ωB97M-V//ωB97X-D3(BJ) run on gaseous GaF2I, name: difluoroiodogallium finished: Ga 4s character of the excess-electron orbital in the relaxed anion = 39 %, I 5p character of the excess-electron orbital in the relaxed anion = 21 %, Ga 4p character of the excess-electron orbital in the relaxed anion = 20 %, F 2p character of the excess-electron orbital in the relaxed anion = 12 %, fraction of the excess-electron orbital not spanned by the occupied free-atom shells at the anion equilibrium geometry = 8 %, √⟨r²⟩ of the excess-electron orbital at the anion's equilibrium structure = 2.1 Å
ωB97M-V//ωB97X-D3(BJ) run on gaseous Ga(NEtMe)2, name: bis(ethylmethylamido)gallium finished: Ga 4s character of the excess-electron orbital in the relaxed anion = 32 %, N 2p character of the excess-electron orbital in the relaxed anion = 27 %, Ga 4p character of the excess-electron orbital in the relaxed anion = 25 %, H 1s character of the excess-electron orbital in the relaxed anion = 6 %, √⟨r²⟩ of the excess-electron orbital at the anion's equilibrium structure = 2.2 Å